First-principles data

Task: estimate the r2SCAN result for an O atom (bonded to 1 Ga and 2 Zn; 2.67 Å from the defect) at an O vacancy (charge 0; the missing O was bonded to 2 Ga and 1 Zn; nearest metals Ga at 1.3 Å, Ga at 1.5 Å, Zn at 2.6 Å, Zn at 3.1 Å and Zn at 3.1 Å) in amorphous ternary oxide containing gallium and zinc in a mole ratio of 1 to 5 (remark: not checked against measurements; a learned potential made the glass; with the core hole its sign may differ).
Answer: initial-state O 1s binding-energy shift (relative to its element's mean in the defect-free film) -0.73 eV and initial-state O 1s binding-energy shift (relative to the same atom without the defect) -0.38 eV

Task: estimate the r2SCAN result for an O atom (of a hydroxyl; neighbours Zn at 2.03 Å (which has 4 O), Zn at 2.12 Å (5 O), In at 2.37 Å (5 O); H at 0.968 Å; 0.97 Å from the defect) at interstitial H (charge -1; as a hydroxyl; nearest metals Zn at 2.5 Å, Zn at 2.6 Å, In at 2.8 Å, Ga at 2.9 Å and Zn at 3.1 Å) in amorphous InGaZnO4 with a low mass density of 5.24 g cm⁻³ (remark: not checked against measurements; a learned potential made the glass; the structure isn't a minimum in HSE06; metals trap two of the electrons, and in HSE06 such forms are almost never as stable as charge +1; without the cell's charged background, about 0.2 eV higher per unit of positive charge; with the core hole its sign may differ).
Answer: initial-state O 1s binding-energy shift (relative to its element's mean in the defect-free film) 1.01 eV and initial-state O 1s binding-energy shift (relative to the same atom without the defect) 1.19 eV

Q: What does r2SCAN give for an O atom (bonded to 2 Ga and 1 Zn; to 2 Ga and 2 Zn without the defect; 2.90 Å from the defect) at an O vacancy (charge 0; the missing O was bonded to 3 Ga; nearest metals Ga at 1.6 Å, Ga at 1.7 Å, Zn at 3.4 Å, Zn at 3.4 Å and Ga at 3.5 Å) in amorphous ternary oxide containing gallium and zinc in a mole ratio of 2 to 1 (remark: not checked against measurements; a learned potential made the glass; includes a lasting rearrangement of the glass; with the core hole its sign may differ)?
A: The initial-state O 1s binding-energy shift (relative to its element's mean in the defect-free film) is -0.06 eV and the initial-state O 1s binding-energy shift (relative to the same atom without the defect) is 0.01 eV.

Q: What does r2SCAN give for an O atom (bonded to 2 In and 1 Ga; to 2 In and 2 Ga without the defect; 3.62 Å from the defect) at interstitial H (charge -1; as a hydroxyl; nearest metals Ga at 2.3 Å, Zn at 2.6 Å, In at 2.7 Å, Ga at 2.7 Å and Ga at 3.0 Å) in amorphous In-Ga-Zn oxide (In:Ga:Zn = 3:2:1) (remark: not checked against measurements; a learned potential made the glass; it may ionize in a larger cell; metals trap two of the electrons, and in HSE06 such forms are almost never as stable as charge +1; without the cell's charged background, about 0.2 eV higher per unit of positive charge; with the core hole its sign may differ)?
A: The initial-state O 1s binding-energy shift (relative to its element's mean in the defect-free film) is 0.03 eV and the initial-state O 1s binding-energy shift (relative to the same atom without the defect) is 0.18 eV.

Task: estimate the r2SCAN result for an O atom (bonded to 3 In and 1 Zn; 2.93 Å from the defect) at an O vacancy (charge 0; the missing O was bonded to 1 In and 2 Ga; nearest metals In at 1.3 Å, Ga at 1.8 Å, Ga at 2.4 Å, In at 3.3 Å and Zn at 3.5 Å) in a-In–Ga–Zn–O with cation ratio In:Ga:Zn = 2:3:1 (remark: not checked against measurements; a learned potential made the glass; with the core hole its sign may differ).
Answer: initial-state O 1s binding-energy shift (relative to its element's mean in the defect-free film) -0.26 eV and initial-state O 1s binding-energy shift (relative to the same atom without the defect) -0.09 eV

Q: What does r2SCAN give for an O atom (neighbours Ga at 1.84 Å (which has 4 O), Ga at 1.88 Å (5 O), Ga at 1.93 Å (5 O)) in a-In–Ga–Zn–O with cation ratio In:Ga:Zn = 1:4:1 (defect-free, quenched sample 8) (remark: not checked against measurements; a learned potential made the glass)?
A: The initial-state O 1s binding-energy shift (relative to its element's mean in the defect-free film) is -0.03 eV.